compound  system  method  remark  result
bare rutile SnO2(110)  etch step ClF3(g) → ClF2 (on 1 O) + F (on 1 Sn) (ClF3 breaking its Cl-F bond), 1.29 nm² cell  RPBE//r2SCAN+rVV10  not checked against measurements; sensitive to the slab's thickness  E_ads of the reactant (negative if bound) -0.17 eV; E_rxn (product minus isolated reactants) -1.33 eV
clean (110) surface of InP  reaction GaCl3(g) → GaCl2* + Cl* (dissociative adsorption; GaCl2 goes to the P atom and Cl to the In atom) at two top atoms that face each other across a trough (bare In and bare P), lateral cell area of 1.47 nm²  HSE06-D3(BJ)//r2SCAN+rVV10  not checked against measurements  reactant adsorption energy (negative if bound) -2.71 eV; energy change from the separated reactants to the product, at the best site located -1.02 eV
chlorinated monoclinic HfO2(-111), with 9.2 Cl per nm²  ligand transfer Cl* + HBr → Br* + HCl, which hands Br to a top Hf atom (originally bonded to 4 O and 3 Cl), 1.31 nm² cell  ωB97M-V//r2SCAN+rVV10  not checked against measurements; includes the strain of a crowded layer  reactant adsorption energy before reaction (negative means binding) -0.23 eV
AlN(10-10) with full NH2 coverage of the surface Al sites and full H coverage of the surface N sites (one per site)  reaction N-H* + SiCl4 → N-SiCl3* + HCl (first ligand exchange), lateral cell area of 0.93 nm²  r2SCAN+rVV10  not checked against measurements  reactant adsorption energy (negative if bound) -1.01 eV; ΔE_rxn from the separated reactants to the separated products -0.17 eV; reaction energy to the adsorbed product state, referenced to the separated reactants, before desorption -0.63 eV; product desorption energy 0.46 eV
α-cristobalite SiO2(101) surface with 4.9 single silanols/nm²  etch step (*O)3SiF + H2O(g) → (*O)2SiF(OH) + *OH (H2O breaking the Si-O back bond; biaxially strained by +2%), 1.70 nm² slab model  HSE06-D3(BJ)//r2SCAN+rVV10 with a ωB97M-V cluster correction  not checked against measurements  E_ads of the reactant (negative if bound) -0.67 eV; E_rxn (product minus isolated reactants) 0.32 eV
hydroxylated anatase TiO2(001) with 4.7×10¹⁴ cm⁻² terminal OH groups  reaction O-H* + GaMe3 → O-GaMe2* + CH4 (first ligand exchange), lateral cell area of 1.28 nm²  rev-vdW-DF2//r2SCAN+rVV10  not checked against measurements  reactant adsorption energy (negative if bound) -0.73 eV; ΔE_rxn from the separated reactants to the separated products -1.48 eV; ΔE_rxn from the separated reactants to the separated products, at the most favourable site found -1.97 eV; reaction energy to the adsorbed product state, referenced to the separated reactants, before desorption -1.64 eV; product desorption energy 0.15 eV
clean bixbyite Y2O3(111)  ligand transfer O* + CCl4 → O-CCl3* + Cl*, which hands Cl to a top Y atom (originally bonded to 5 O), A = 1.94 nm² per surface cell  rev-vdW-DF2//r2SCAN+rVV10  not checked against measurements  reactant adsorption energy before reaction (negative means binding) -0.86 eV
Si(100)-(2×1) surface with one NH2 and one H per dimer (all NH2 on the same side of the dimer row)  etch step (*Si)2(*SiH)Si(NH2) + HBr(g) → (*Si)2(*SiH)SiBr + NH3(g) (HBr replacing NH2), 1.18 nm² slab model  HSE06-D3(BJ)//r2SCAN+rVV10 with a ωB97M-V cluster correction  not checked against measurements; a proton is already shared or passed in the adsorbed state  E_ads of the reactant (negative if bound) -1.02 eV
otherwise clean GaP(001)-2×4 with mixed dimers  reaction H2(g) + Cl* → H* + HCl(g) (exchange with a surface group; the molecule's H atom bonds to the surface group's Cl atom, and the rest of the molecule stays on the surface) at a surface Ga atom, a neighbouring P bears H, 2.36 nm² cell  rev-vdW-DF2//r2SCAN+rVV10  not checked against measurements  E_ads before reaction (negative = bound) -0.04 eV; ΔE_rxn (separated reactants → separated products) 1.10 eV; ΔE_rxn from separated reactants to products still adsorbed on the surface 0.83 eV; gaseous product desorption energy 0.27 eV
4H-SiC(11-20) slab with the remaining surface sites capped by H atoms  reaction CH3Cl(g) → CH3* + Cl* (dissociative adsorption; CH3 goes to the C atom and Cl to the Si atom) at two bonded surface atoms (bare Si and bare C), lateral cell size 1.07 nm²  HSE06-D3(BJ)//r2SCAN+rVV10 with a ωB97M-V cluster correction  not checked against measurements  E_ads before reaction (negative = bound) -0.75 eV; relative energy of the product (non-interacting reactants taken as zero) -3.76 eV
(110) diamond surface with H coverage  reaction H(g) + H* → H2(g) (abstraction by a radical) at a surface C atom, lateral cell area of 1.07 nm²  ωB97M-V//r2SCAN+rVV10 with a CCSD(T) cluster correction  not checked against measurements  reactant adsorption energy (negative if bound) 0.06 eV; ΔE_rxn from the separated reactants to the separated products -0.24 eV; reaction energy to the adsorbed product state, referenced to the separated reactants, before desorption -0.33 eV; product desorption energy 0.10 eV
α-AlF3(01-12) (CN = 5 site)  ligand transfer F* + BCl3 → Cl* + BFCl2, which hands Cl to a top Al atom (originally bonded to 5 F; already with 1 Cl in place of as many F), A = 1.92 nm² per surface cell  rev-vdW-DF2//r2SCAN+rVV10  not checked against measurements; other bonds change too  reactant adsorption energy before reaction (negative means binding) -0.57 eV